Within r²SCAN, KVNiAs2 (#119) is found to have an electrons per atom (filled shells, K 3p) of 6.0, a band centre from the valence band top (filled shells, K 3p) of -14.71 eV, an electrons per atom (filled shells, V 3d) of 3.9, a band centre from the valence band top (filled shells, V 3d) of -1.99 eV, an electrons per atom (filled shells, Ni 3d) of 8.9 and a band centre from the valence band top (filled shells, Ni 3d) of -1.79 eV.

Within r²SCAN, Ca4NiCu (#15) is found to have an electrons per atom (filled shells, Ni 3d) of 9.2, a band centre from the Fermi level (filled shells, Ni 3d) of -1.53 eV, an electrons per atom (filled shells, Cu 3d) of 9.9 and a band centre from the Fermi level (filled shells, Cu 3d) of -2.91 eV.

Zr2TiNi3PdAs4 (#6) was studied in r²SCAN, where its electrons per atom (filled shells, Zr 4d) equals 3.1, its band centre from the Fermi level (filled shells, Zr 4d) equals -3.00 eV, its electrons per atom (filled shells, Ti 3d) equals 3.0, its band centre from the Fermi level (filled shells, Ti 3d) equals -2.34 eV, its electrons per atom (filled shells, Ni 3d) equals 8.9 and its band centre from the Fermi level (filled shells, Ni 3d) equals -2.18 eV.

Within r²SCAN, Lu2Ni2In (#127) is found to have an electrons per atom (filled shells, In 5s) of 1.1, a band centre from the Fermi level (filled shells, In 5s) of -6.12 eV, an electrons per atom (filled shells, In 5p) of 2.4 and a band centre from the Fermi level (filled shells, In 5p) of -2.61 eV.

Within r2SCAN+U, CaCuGe2O6 (#15) is found to have an electrons per atom (filled shells, O 2p) of 5.1 and a band centre from the valence band top (filled shells, O 2p) of -2.35 eV.

Within r2SCAN+rVV10, Cs2RbInCl6 (#59) is found to have an electrons per atom (filled shells, Cs 5p) of 6.0, a band centre from the valence band top (filled shells, Cs 5p) of -6.05 eV, an electrons per atom (filled shells, Rb 4p) of 6.0, a band centre from the valence band top (filled shells, Rb 4p) of -8.37 eV, an electrons per atom (filled shells, In 5s) of 0.8 and a band centre from the valence band top (filled shells, In 5s) of -5.82 eV.

Within r2SCAN+rVV10, CdZnTe2 (Cm) is found to have an electrons per atom (filled shells, Te 5p) of 5.1 and a band centre from the valence band top (filled shells, Te 5p) of -2.27 eV.

Within r²SCAN, SrCo2Al9 (#191) is found to have an electrons per atom (filled shells, Co 3d) of 8.1, a band centre from the Fermi level (filled shells, Co 3d) of -2.15 eV, an electrons per atom (filled shells, Al 3p) of 2.3 and a band centre from the Fermi level (filled shells, Al 3p) of -3.62 eV.